Computed values

| crystal | system | method | remark | result |
|---|---|---|---|---|
| N vacancy close to the GaN(0001)/HfO2 interface | in GaN, 3.5 Å from interface 2 (GaN (000-1), N face, against HfO2), 4 Ga neighbours | HSE06 hybrid DFT | one site in one model | net spin moment (charge state +1) 0.00 μB; shortest distance across the vacancy, Ga-Ga (charge state +1) 2.98 Å |
| O vacancy with added H and OH near the interface of SiO2 on Si(001) (model 2) | d_int = 0.8 Å (in Si, from interface #1) | HSE06 hybrid DFT | one site in one model; its rebonding leaves an atom further out short of a bond | net spin moment (charge state -1) 1 μB; largest Hirshfeld spin of one atom, on Si (charge state -1) 0.52 μB |
| O vacancy with added 2 F near the interface of HfO2/SiO2 on Si(001) (model 2) | 0.0 Å inside the Si from interface 1, where its top (001) surface meets SiO2 | HSE06 hybrid DFT | one site in one model | net spin moment (charge state +2) 0.00 μB |
| one He atom on free-standing monolayer 1H-MoS2 with a vacancy of one Mo and three of its S neighbours (cut from the upper face) | at the transition state for permeation | rev-vdW-DF2 on r²SCAN+rVV10 geometries | the defect has reconstructed, with an atom moved to another site | net spin moment 0.00 μB |
| H-decorated V_N near the interface between SiO2 and GaN(1-100) | d_int = 0.5 Å (in GaN, from interface #1) | HSE06 hybrid DFT | one site in one model; the passivant doesn't stay bonded at the defect | net spin moment (charge state -1) 1 μB; length of the H atom's shortest bond, to N (charge state -1) 1.026 Å; intrinsic atomic orbital (IAO) charge of the H atom (charge state -1) 0.30 e; largest Hirshfeld spin of one atom, on Ga (charge state -1) 0.35 μB |
| regular Si-Si bond with added OH near the interface of Si4O5N2 on Si(001) | d_int = 1.0 Å (in Si, from interface #1) | HSE06 hybrid DFT | one site in one model; its rebonding leaves an atom further out short of a bond; the defect moves or rebonds away from this site | net spin moment (charge state 0) 1 μB; largest Hirshfeld spin of one atom, on Si (charge state 0) 0.46 μB |
| an O vacancy with added 2 F near the interface of orthorhombic HfO2(100) on amorphous SiO2 | 0.7 Å into the orthorhombic HfO2 from interface 1 | HSE06 hybrid DFT | one site in one model | net spin moment (charge state -2) 0.00 μB |
| interstitial C near the interface of nitrided SiO2 on 4H-SiC(11-20) | 0.9 Å into the 4H-SiC from interface 2, bonded to 1 C + 2 Si at charge +2, bonded to 4 Si at charge -2 | HSE06 hybrid DFT | one site in one model; its depth differs with its charge | net spin moment (charge state +2) 0.00 μB; length of the C atom's shortest bond, to C (charge state +2) 1.257 Å; intrinsic atomic orbital (IAO) charge of the C atom (charge state +2) -0.31 e |
| one F atom + pristine 1L-MoS2 (1H phase, no substrate) | at its landing site | rev-vdW-DF2 on r²SCAN+rVV10 geometries | - | net spin moment 1 μB |
| single As vacancy near where HfO2 meets the Ga-terminated (001) face of GaAs | at 4.7 Å into GaAs off interface 1, the cation-terminated GaAs (001) upper face bordering HfO2, with bonds to 4 Ga | HSE06 hybrid DFT | one site in one model | net spin moment (charge state +2) 1 μB; shortest distance across the vacancy, Ga-Ga (charge state +2) 4.26 Å; largest Hirshfeld spin of one atom, on Ga (charge state +2) 0.32 μB |
| nitrogen substituting for oxygen together with added fluorine near the amorphous Al2O3/amorphous InGaZnO4 interface | depth in a-InGaZnO4 = 6.5 Å, relative to interface 1 | HSE06 hybrid DFT | one site in one model; its depth differs with its charge | net spin moment (charge state +6) 0.00 μB |
| one molecule of H2S on a freestanding graphene monolayer missing two fused six-membered rings (10 atoms), with one hydrogen atom on each of the 8 pore-edge atoms | at the transition state for permeation | r²SCAN+rVV10 | a lower path may be missing | net spin moment 0.00 μB |